First-principles data

Calculations on orthorhombic Ba2ZnAl [Imm2] (biaxially strained by -2.25% in the (100) plane) with MACE-MPA-0 (machine-learned potential) yield a volume of 32.2 Å³ per atom.

Calculations on SrIn3 [Pm-3m] with WC yield a formation energy of -0.38 eV per atom.